Relaxed structures from a DFT study of SiHCl2 adsorbed on Co/Si-terminated CoSi(100) precovered with 1.9 (EtCp) per nm²

They can include metastable forms and reference structures, such as a clean host or a free molecule. Learned potentials proposed many of the starting structures, and made any amorphous part.

A slab (C21Cl2Co64H28Si65), relaxed in rev-vdW-DF2 with the first 64 atoms held:
180
Lattice="12.4992 0 0 0 12.4992 0 0 0 25" pbc="T T F"
Co 0 2.219 6
Co 6.25 2.219 6
Co 3.125 5.344 6
Co 9.374 5.344 6
Co 0 8.469 6
Co 6.25 8.469 6
Co 3.125 11.594 6
Co 9.374 11.594 6
Si 0.983 0 6.055
Si 7.232 0 6.055
Si 4.107 3.125 6.055
Si 10.357 3.125 6.055
Si 0.983 6.25 6.055
Si 7.232 6.25 6.055
Si 4.107 9.374 6.055
Si 10.357 9.374 6.055
Si 4.687 0.58 6.874
Si 10.937 0.58 6.874
Co 2.468 1.562 6.929
Co 8.718 1.562 6.929
Si 1.562 3.704 6.874
Si 7.812 3.704 6.874
Co 5.593 4.687 6.929
Co 11.842 4.687 6.929
Si 4.687 6.829 6.874
Si 10.937 6.829 6.874
Co 2.468 7.812 6.929
Co 8.718 7.812 6.929
Si 1.562 9.954 6.874
Si 7.812 9.954 6.874
Co 5.593 10.937 6.929
Co 11.842 10.937 6.929
Co 4.687 2.468 8.21
Co 10.937 2.468 8.21
Co 1.562 5.593 8.21
Co 7.812 5.593 8.21
Co 4.687 8.718 8.21
Co 10.937 8.718 8.21
Co 1.562 11.842 8.21
Co 7.812 11.842 8.21
Si 0.58 1.562 8.264
Si 6.829 1.562 8.264
Si 3.704 4.687 8.264
Si 9.954 4.687 8.264
Si 0.58 7.812 8.264
Si 6.829 7.812 8.264
Si 3.704 10.937 8.264
Si 9.954 10.937 8.264
Co 5.344 0 9.139
Co 11.594 0 9.139
Si 3.125 0.983 9.084
Si 9.374 0.983 9.084
Co 2.219 3.125 9.139
Co 8.469 3.125 9.139
Si 0 4.107 9.084
Si 6.25 4.107 9.084
Co 5.344 6.25 9.139
Co 11.594 6.25 9.139
Si 3.125 7.232 9.084
Si 9.374 7.232 9.084
Co 2.219 9.374 9.139
Co 8.469 9.374 9.139
Si 0 10.357 9.084
Si 6.25 10.357 9.084
Co 0.006 2.21 10.43
Co 6.26 2.22 10.417
Co 3.152 5.359 10.427
Co 9.396 5.353 10.431
Co 0.015 8.481 10.42
Co 6.259 8.459 10.421
Co 3.136 11.592 10.413
Co 9.396 11.596 10.421
Si 0.992 -0.001 10.489
Si 7.224 0.003 10.459
Si 4.109 3.112 10.488
Si 10.364 3.124 10.491
Si 7.244 6.25 10.487
Si 0.99 6.262 10.484
Si 4.1 9.359 10.501
Si 10.356 9.369 10.508
Si 4.69 0.548 11.335
Si 10.967 0.588 11.297
Co 2.483 1.534 11.32
Co 8.718 1.563 11.289
Si 1.576 3.696 11.291
Si 7.845 3.68 11.303
Co 11.863 4.648 11.31
Co 5.618 4.651 11.321
Si 4.713 6.798 11.328
Si 10.955 6.819 11.3
Si 1.579 9.945 11.33
Si 7.83 9.907 11.302
Co 5.566 10.923 11.321
Co 11.841 10.943 11.333
Co 2.481 7.801 11.373
Co 8.738 7.777 11.385
Co 7.798 11.805 12.53
Co 4.713 2.441 12.589
Co 1.635 5.628 12.572
Co 7.863 5.558 12.584
Co 4.704 8.679 12.619
Co 10.962 8.698 12.631
Co 1.603 11.867 12.602
Co 11.036 2.496 12.694
Si 3.736 4.676 12.814
Si 9.966 4.737 12.812
Si 6.847 7.745 12.799
Si 0.609 7.814 12.813
Si 0.641 1.519 12.856
Si 6.832 1.5 12.851
Si 9.962 10.844 12.853
Si 3.708 10.91 12.853
Si 9.353 0.765 13.273
Co 2.218 3.109 13.382
Si 6.372 3.959 13.415
Si 0.149 4.088 13.444
Co 11.646 6.18 13.369
Si 6.293 10.255 13.404
Co 8.555 2.951 13.54
Co 5.42 6.096 13.459
Co 2.196 9.333 13.541
Co 8.421 9.301 13.513
Si 0.049 10.345 13.451
Co 5.395 12.363 13.53
Co 11.506 12.462 13.496
Si 3.165 0.946 13.592
Si 3.25 7.12 13.616
Si 9.516 7.137 13.683
Si 10.351 2.642 14.817
H 8.591 2.932 15.113
H 6.05 6.463 15.172
C 1.79 8.312 15.336
H 2.609 3.463 15.387
H 0.713 8.17 15.374
C 8.052 8.47 15.396
C 4.541 12.232 15.429
H 6.978 8.331 15.517
C 5.7 0.519 15.649
C 3.355 0.642 15.569
C 2.723 7.156 15.56
C 9.032 7.358 15.648
H 4.467 11.168 15.622
H 4.817 5.182 15.653
C 8.726 9.691 15.662
H 6.7 0.127 15.832
Cl 11.083 0.763 15.805
H 2.303 6.177 15.828
C 2.452 9.487 15.777
H 8.238 10.656 15.8
H 2.416 0.246 15.975
C 5.558 5.903 16.023
H 8.674 6.396 16.038
H 1.959 10.439 15.968
C 5.27 1.844 16.058
C 3.897 1.905 16.084
H 11.917 6.806 16.052
C 10.022 9.371 16.233
H 5.947 2.663 16.303
C 10.177 8.01 16.313
C 3.035 3.085 16.369
Cl 10.881 3.907 16.41
C 3.827 7.716 16.359
C 3.688 9.077 16.416
H 6.377 5.333 16.488
H 10.739 10.12 16.57
H 3.647 3.914 16.756
H 1.179 2.052 16.887
C 11.319 7.245 16.887
H 4.39 9.74 16.923
C 4.92 6.91 16.979
C 1.859 2.807 17.307
H 10.916 6.361 17.409
H 5.688 7.583 17.396
H 0.1 8.953 17.399
H 1.269 3.719 17.475
H 4.505 6.343 17.835
C 12.203 8.033 17.85
H 0.565 7.431 18.174
H 2.221 2.442 18.281
H 11.63 8.321 18.744

A slab (C21Cl2Co64H28Si65), relaxed in rev-vdW-DF2 with the first 64 atoms held:
180
Lattice="12.4992 0 0 0 12.4992 0 0 0 25" pbc="T T F"
Co 0 2.219 6
Co 6.25 2.219 6
Co 3.125 5.344 6
Co 9.374 5.344 6
Co 0 8.469 6
Co 6.25 8.469 6
Co 3.125 11.594 6
Co 9.374 11.594 6
Si 0.983 0 6.055
Si 7.232 0 6.055
Si 4.107 3.125 6.055
Si 10.357 3.125 6.055
Si 0.983 6.25 6.055
Si 7.232 6.25 6.055
Si 4.107 9.374 6.055
Si 10.357 9.374 6.055
Si 4.687 0.58 6.874
Si 10.937 0.58 6.874
Co 2.468 1.562 6.929
Co 8.718 1.562 6.929
Si 1.562 3.704 6.874
Si 7.812 3.704 6.874
Co 5.593 4.687 6.929
Co 11.842 4.687 6.929
Si 4.687 6.829 6.874
Si 10.937 6.829 6.874
Co 2.468 7.812 6.929
Co 8.718 7.812 6.929
Si 1.562 9.954 6.874
Si 7.812 9.954 6.874
Co 5.593 10.937 6.929
Co 11.842 10.937 6.929
Co 4.687 2.468 8.21
Co 10.937 2.468 8.21
Co 1.562 5.593 8.21
Co 7.812 5.593 8.21
Co 4.687 8.718 8.21
Co 10.937 8.718 8.21
Co 1.562 11.842 8.21
Co 7.812 11.842 8.21
Si 0.58 1.562 8.264
Si 6.829 1.562 8.264
Si 3.704 4.687 8.264
Si 9.954 4.687 8.264
Si 0.58 7.812 8.264
Si 6.829 7.812 8.264
Si 3.704 10.937 8.264
Si 9.954 10.937 8.264
Co 5.344 0 9.139
Co 11.594 0 9.139
Si 3.125 0.983 9.084
Si 9.374 0.983 9.084
Co 2.219 3.125 9.139
Co 8.469 3.125 9.139
Si 0 4.107 9.084
Si 6.25 4.107 9.084
Co 5.344 6.25 9.139
Co 11.594 6.25 9.139
Si 3.125 7.232 9.084
Si 9.374 7.232 9.084
Co 2.219 9.374 9.139
Co 8.469 9.374 9.139
Si 0 10.357 9.084
Si 6.25 10.357 9.084
Co 0.024 2.236 10.422
Co 6.256 2.231 10.42
Co 3.153 5.346 10.423
Co 9.398 5.354 10.414
Co 0.011 8.46 10.416
Co 6.262 8.46 10.42
Co 3.143 11.608 10.425
Co 9.384 11.599 10.418
Si 0.988 0.01 10.484
Si 7.231 0.006 10.485
Si 4.109 3.119 10.516
Si 10.363 3.139 10.487
Si 7.234 6.249 10.491
Si 0.989 6.253 10.483
Si 4.104 9.357 10.488
Si 10.352 9.354 10.486
Si 4.707 0.564 11.316
Si 10.95 0.568 11.287
Co 8.729 1.551 11.311
Si 1.601 3.686 11.33
Si 7.835 3.689 11.297
Co 11.853 4.692 11.338
Si 10.947 6.8 11.347
Co 2.468 7.781 11.329
Co 8.717 7.778 11.332
Si 1.564 9.941 11.29
Si 7.815 9.943 11.289
Co 5.599 10.903 11.302
Co 11.845 10.903 11.284
Co 2.485 1.547 11.376
Co 5.605 4.667 11.361
Si 4.705 6.789 11.352
Co 4.723 2.441 12.643
Co 10.998 2.483 12.584
Co 1.624 5.606 12.576
Co 7.878 5.579 12.581
Co 4.697 8.687 12.582
Co 10.944 8.692 12.583
Co 1.589 11.856 12.572
Co 7.863 11.875 12.589
Si 0.61 1.54 12.817
Si 3.723 10.923 12.833
Si 9.983 10.909 12.816
Si 6.863 1.532 12.871
Si 3.726 4.648 12.869
Si 9.981 4.664 12.876
Si 0.585 7.777 12.863
Si 6.84 7.763 12.864
Si 9.487 0.919 13.44
Si 0.114 4.055 13.438
Co 2.187 9.35 13.383
Co 8.44 9.358 13.377
Si 0.067 10.295 13.419
Si 6.334 10.279 13.424
Co 5.393 12.397 13.413
Co 11.587 12.434 13.383
Co 8.514 2.992 13.491
Si 6.398 4.009 13.481
Si 3.223 0.845 13.591
Co 2.204 3.056 13.568
Co 5.42 6.094 13.559
Co 11.654 6.116 13.559
Si 3.153 7.186 13.57
Si 9.397 7.195 13.587
H 8.751 9.645 15.296
C 1.79 2.066 15.425
H 2.222 9.424 15.365
H 5.702 0.4 15.547
C 2.657 0.852 15.529
H 0.706 2.007 15.542
C 4.535 6.015 15.46
C 10.745 5.989 15.453
C 3.345 6.923 15.545
C 9.584 6.938 15.553
Si 8.578 2.627 15.674
H 10.642 4.935 15.706
H 4.473 4.958 15.698
C 5.686 6.814 15.659
C 11.919 6.753 15.662
C 2.58 3.163 15.848
H 2.208 12.376 15.755
H 0.395 6.323 15.888
H 6.671 6.411 15.877
H 10.794 10.987 15.948
H 2.415 6.548 15.985
H 8.66 6.567 16.009
C 11.527 8.105 16.025
C 3.88 8.22 15.985
C 5.251 8.159 15.987
C 10.159 8.209 16.027
H 2.186 4.156 16.065
H 3.592 10.336 16.053
C 3.875 1.286 16.21
H 7.98 1.374 16.235
H 5.919 9 16.184
C 3.01 9.413 16.181
C 3.846 2.659 16.328
H 12.222 8.913 16.251
C 9.318 9.416 16.259
C 5.019 0.364 16.453
H 4.653 11.827 16.49
Cl 10.513 2.527 16.595
H 4.666 3.263 16.716
C 10.046 10.678 16.697
H 9.344 11.515 16.826
Cl 7.585 4.072 16.913
H 8.502 9.167 16.963
C 2.263 9.433 17.52
H 1.579 10.294 17.577
C 5.825 0.657 17.719
H 6.21 1.684 17.735
H 1.674 8.516 17.666
H 10.566 10.518 17.653
H 6.684 12.474 17.803
H 2.979 9.509 18.351
H 5.186 0.518 18.604

A slab (C21Cl2Co64H28Si65), relaxed in rev-vdW-DF2 with the first 64 atoms held:
180
Lattice="12.4992 0 0 0 12.4992 0 0 0 25" pbc="T T F"
Co 0 2.219 6
Co 6.25 2.219 6
Co 3.125 5.344 6
Co 9.374 5.344 6
Co 0 8.469 6
Co 6.25 8.469 6
Co 3.125 11.594 6
Co 9.374 11.594 6
Si 0.983 0 6.055
Si 7.232 0 6.055
Si 4.107 3.125 6.055
Si 10.357 3.125 6.055
Si 0.983 6.25 6.055
Si 7.232 6.25 6.055
Si 4.107 9.374 6.055
Si 10.357 9.374 6.055
Si 4.687 0.58 6.874
Si 10.937 0.58 6.874
Co 2.468 1.562 6.929
Co 8.718 1.562 6.929
Si 1.562 3.704 6.874
Si 7.812 3.704 6.874
Co 5.593 4.687 6.929
Co 11.842 4.687 6.929
Si 4.687 6.829 6.874
Si 10.937 6.829 6.874
Co 2.468 7.812 6.929
Co 8.718 7.812 6.929
Si 1.562 9.954 6.874
Si 7.812 9.954 6.874
Co 5.593 10.937 6.929
Co 11.842 10.937 6.929
Co 4.687 2.468 8.21
Co 10.937 2.468 8.21
Co 1.562 5.593 8.21
Co 7.812 5.593 8.21
Co 4.687 8.718 8.21
Co 10.937 8.718 8.21
Co 1.562 11.842 8.21
Co 7.812 11.842 8.21
Si 0.58 1.562 8.264
Si 6.829 1.562 8.264
Si 3.704 4.687 8.264
Si 9.954 4.687 8.264
Si 0.58 7.812 8.264
Si 6.829 7.812 8.264
Si 3.704 10.937 8.264
Si 9.954 10.937 8.264
Co 5.344 0 9.139
Co 11.594 0 9.139
Si 3.125 0.983 9.084
Si 9.374 0.983 9.084
Co 2.219 3.125 9.139
Co 8.469 3.125 9.139
Si 0 4.107 9.084
Si 6.25 4.107 9.084
Co 5.344 6.25 9.139
Co 11.594 6.25 9.139
Si 3.125 7.232 9.084
Si 9.374 7.232 9.084
Co 2.219 9.374 9.139
Co 8.469 9.374 9.139
Si 0 10.357 9.084
Si 6.25 10.357 9.084
Co 0.005 2.21 10.429
Co 6.26 2.218 10.416
Co 3.155 5.358 10.423
Co 9.391 5.354 10.434
Co 0.016 8.483 10.421
Co 6.26 8.463 10.42
Co 3.137 11.592 10.414
Co 9.398 11.598 10.422
Si 7.225 0.005 10.459
Si 4.11 3.113 10.489
Si 10.36 3.125 10.492
Si 7.242 6.247 10.495
Si 0.989 6.264 10.479
Si 4.1 9.36 10.503
Si 10.357 9.371 10.508
Si 0.992 12.498 10.489
Si 4.693 0.55 11.335
Si 10.967 0.589 11.298
Co 2.484 1.534 11.32
Co 8.716 1.566 11.292
Si 1.58 3.693 11.288
Si 7.832 3.679 11.318
Co 5.62 4.642 11.315
Co 11.859 4.648 11.307
Si 4.713 6.798 11.313
Si 10.956 6.82 11.297
Si 1.58 9.945 11.334
Si 7.831 9.911 11.3
Co 5.568 10.924 11.322
Co 11.843 10.943 11.338
Co 2.48 7.802 11.371
Co 8.738 7.779 11.386
Co 7.801 11.812 12.53
Co 4.716 2.442 12.589
Co 1.629 5.617 12.553
Co 7.861 5.562 12.598
Co 4.709 8.677 12.622
Co 10.966 8.7 12.629
Co 1.603 11.867 12.601
Co 11.036 2.496 12.692
Si 3.748 4.677 12.835
Si 9.965 4.736 12.809
Si 0.611 7.816 12.818
Si 6.857 7.756 12.816
Si 3.709 10.912 12.847
Si 0.641 1.52 12.854
Si 6.829 1.516 12.863
Si 9.968 10.851 12.851
Si 9.354 0.771 13.276
Co 2.222 3.104 13.381
Si 0.149 4.084 13.436
Co 5.412 6.13 13.421
Co 11.651 6.179 13.364
Si 6.299 10.261 13.402
Co 8.556 2.955 13.548
Si 6.353 4 13.461
Co 2.202 9.334 13.548
Co 8.431 9.311 13.506
Si 0.057 10.347 13.462
Co 5.396 12.362 13.534
Co 11.509 12.465 13.497
Si 3.167 0.941 13.588
Si 3.237 7.097 13.576
Si 9.522 7.137 13.671
Si 10.357 2.644 14.818
H 8.605 2.946 15.123
H 2.496 3.377 15.324
C 1.823 8.331 15.373
C 8.051 8.441 15.364
C 4.543 12.236 15.44
H 5.612 6.524 15.518
C 2.684 7.116 15.508
H 0.742 8.272 15.459
H 6.98 8.272 15.451
C 3.352 0.643 15.562
C 9.042 7.343 15.627
H 4.474 11.174 15.649
C 5.697 0.532 15.653
H 2.229 6.146 15.744
C 8.697 9.672 15.656
H 6.699 0.145 15.843
Cl 11.097 0.767 15.803
C 2.594 9.436 15.81
H 8.19 10.627 15.801
H 2.412 0.253 15.971
C 5.261 1.862 16.036
H 8.687 6.376 16.007
H 11.934 6.845 16.048
H 2.189 10.423 16.03
C 3.889 1.919 16.051
C 3.885 7.558 16.219
C 9.99 9.367 16.241
H 5.932 2.693 16.263
C 3.026 3.105 16.293
C 10.168 8.009 16.309
C 3.848 8.93 16.33
Cl 10.914 3.91 16.4
H 3.648 3.982 16.525
C 5.019 6.635 16.488
H 10.692 10.125 16.591
H 4.633 5.62 16.668
H 4.645 9.542 16.756
C 11.32 7.259 16.884
H 1.254 2.096 17.077
C 1.942 2.907 17.354
H 10.931 6.361 17.392
H 0.059 8.99 17.43
H 1.342 3.821 17.474
H 6.355 8.045 17.513
C 5.948 7.032 17.633
H 6.797 6.338 17.709
C 12.181 8.054 17.865
H 0.554 7.465 18.185
H 2.396 2.659 18.326
H 5.397 7.004 18.584
H 11.596 8.315 18.759

A slab (C21Cl2Co64H28Si65), relaxed in rev-vdW-DF2 with the first 64 atoms held:
180
Lattice="12.4992 0 0 0 12.4992 0 0 0 25" pbc="T T F"
Co 0 2.219 6
Co 6.25 2.219 6
Co 3.125 5.344 6
Co 9.374 5.344 6
Co 0 8.469 6
Co 6.25 8.469 6
Co 3.125 11.594 6
Co 9.374 11.594 6
Si 0.983 0 6.055
Si 7.232 0 6.055
Si 4.107 3.125 6.055
Si 10.357 3.125 6.055
Si 0.983 6.25 6.055
Si 7.232 6.25 6.055
Si 4.107 9.374 6.055
Si 10.357 9.374 6.055
Si 4.687 0.58 6.874
Si 10.937 0.58 6.874
Co 2.468 1.562 6.929
Co 8.718 1.562 6.929
Si 1.562 3.704 6.874
Si 7.812 3.704 6.874
Co 5.593 4.687 6.929
Co 11.842 4.687 6.929
Si 4.687 6.829 6.874
Si 10.937 6.829 6.874
Co 2.468 7.812 6.929
Co 8.718 7.812 6.929
Si 1.562 9.954 6.874
Si 7.812 9.954 6.874
Co 5.593 10.937 6.929
Co 11.842 10.937 6.929
Co 4.687 2.468 8.21
Co 10.937 2.468 8.21
Co 1.562 5.593 8.21
Co 7.812 5.593 8.21
Co 4.687 8.718 8.21
Co 10.937 8.718 8.21
Co 1.562 11.842 8.21
Co 7.812 11.842 8.21
Si 0.58 1.562 8.264
Si 6.829 1.562 8.264
Si 3.704 4.687 8.264
Si 9.954 4.687 8.264
Si 0.58 7.812 8.264
Si 6.829 7.812 8.264
Si 3.704 10.937 8.264
Si 9.954 10.937 8.264
Co 5.344 0 9.139
Co 11.594 0 9.139
Si 3.125 0.983 9.084
Si 9.374 0.983 9.084
Co 2.219 3.125 9.139
Co 8.469 3.125 9.139
Si 0 4.107 9.084
Si 6.25 4.107 9.084
Co 5.344 6.25 9.139
Co 11.594 6.25 9.139
Si 3.125 7.232 9.084
Si 9.374 7.232 9.084
Co 2.219 9.374 9.139
Co 8.469 9.374 9.139
Si 0 10.357 9.084
Si 6.25 10.357 9.084
Co -0.001 2.207 10.434
Co 6.254 2.211 10.415
Co 9.38 5.344 10.422
Co 3.141 5.355 10.42
Co 0.025 8.476 10.419
Co 6.269 8.469 10.418
Co 3.14 11.604 10.423
Co 9.392 11.6 10.427
Si 4.102 3.113 10.5
Si 10.357 3.107 10.508
Si 0.993 6.261 10.478
Si 7.231 6.253 10.481
Si 4.108 9.377 10.482
Si 10.364 9.381 10.483
Si 0.987 12.497 10.498
Si 7.226 12.49 10.493
Si 4.692 0.557 11.304
Si 10.953 0.592 11.291
Co 8.718 1.565 11.322
Si 1.592 3.699 11.31
Si 7.806 3.689 11.311
Co 5.6 4.649 11.302
Co 11.856 4.65 11.3
Si 4.702 6.807 11.299
Si 10.965 6.827 11.277
Co 2.476 7.816 11.337
Co 8.736 7.801 11.324
Si 1.574 9.93 11.338
Si 7.826 9.91 11.332
Co 5.599 10.89 11.331
Co 11.852 10.906 11.323
Co 2.474 1.552 11.372
Co 4.711 2.452 12.608
Co 1.613 5.646 12.58
Co 7.829 5.605 12.587
Co 4.74 8.715 12.571
Co 11.007 8.725 12.585
Co 1.578 11.812 12.584
Co 7.807 11.775 12.583
Si 9.94 4.723 12.727
Co 11.021 2.522 12.772
Si 6.849 7.808 12.823
Si 3.718 10.911 12.839
Si 9.974 10.852 12.829
Si 0.643 1.511 12.855
Si 6.847 1.536 12.865
Si 3.731 4.659 12.856
Si 0.61 7.821 12.871
Si 9.377 0.79 13.348
Si 0.135 4.096 13.4
Co 5.346 6.189 13.417
Co 11.589 6.191 13.373
Si 9.493 7.157 13.433
Co 5.373 12.423 13.375
Co 11.534 12.476 13.37
Co 8.505 3.039 13.514
Co 2.21 3.095 13.509
Si 6.313 4.057 13.456
Si 3.249 7.159 13.464
Si 3.208 0.851 13.614
Co 8.522 9.226 13.561
Co 2.272 9.258 13.569
Si 0.051 10.33 13.602
Si 6.28 10.271 13.629
Si 10.258 2.82 14.882
H 8.569 3.159 15.094
H 5.549 0.344 15.278
C 1.924 2.301 15.43
C 7.993 9.928 15.444
C 1.793 10.109 15.401
H 2.443 10.974 15.488
C 2.836 1.12 15.583
C 2.721 3.459 15.624
C 6.484 9.905 15.576
C 0.294 10.203 15.575
H 8.569 10.838 15.616
H 0.86 2.233 15.667
H 7.998 5.774 15.704
C 8.464 8.609 15.682
C 2.187 8.791 15.733
H 2.33 4.458 15.794
H 1.081 5.983 15.877
C 4.049 3.038 16.033
H 9.487 8.379 15.977
H 3.206 8.528 16.011
C 6.188 8.528 16.005
H 2.431 0.222 16.061
C 4.106 1.667 16.087
Cl 10.922 4.454 16.103
C 7.322 7.768 16.061
H 12.391 11.109 16.052
H 6.863 2.277 16.244
C 1.013 8.073 16.231
H 5.185 8.151 16.207
C 12.429 8.903 16.16
H 6.019 10.711 16.155
C 5.279 0.791 16.303
Cl 10.546 1.289 16.344
H 4.87 3.722 16.25
H 11.416 8.628 16.449
H 6.443 5.886 16.54
C 7.449 6.339 16.481
C 1.045 6.671 16.744
H 7.356 0.726 16.946
C 6.526 1.444 16.878
H 4.983 12.405 16.895
H 3.191 6.469 17.148
H 0.097 6.456 17.261
C 2.227 6.384 17.677
C 8.174 6.181 17.825
H 9.188 6.607 17.783
H 6.329 1.836 17.887
H 8.276 5.118 18.088
H 2.166 5.364 18.082
H 2.243 7.088 18.522
H 7.625 6.69 18.63
